DFT results

At the r²SCAN level, a regular Ge-Ge bond with added O near the interface of nitrided GeO2 on Ge(001) (1.1 Å into the Ge from interface 2) (remark: one site in one model; one charge is only metastable; the defect moves or rebonds away from this site; its rebonding leaves an atom further out short of a bond; the same calculation in HSE06 missed its lab check) shows a transition level above valence band of Ge (+2/0) of -0.59 eV.
At the HSE level, V_Ge near the Al2O3/Ge(001) interface (Al2O3/Ge(001) interface 1 at the upper face of the Ge, 4.7 Å deep in Ge, site with Ge coordination number 4) (remark: one site in one model; one charge is only metastable; includes a wider rearrangement of the stack; not converged with the cell's size; this method missed its lab check) shows a transition level above valence band of Ge (-3/-4) of 0.87 eV, a transition level below conduction band of Ge (-3/-4) of -0.21 eV, a transition level above valence band of amorphous Al2O3 (-3/-4) of 3.15 eV and a transition level below conduction band of amorphous Al2O3 (-3/-4) of 2.28 eV.